compound; system; theory; remark; segregation energy at the most stable site, relative to the most stable site in bulk Al (negative = bound) [eV]
Si-decorated Σ11 (113)[1-10] STGB of FCC Al; 1.08 solute atoms per nm²; r²SCAN; this method missed its lab check; -0.16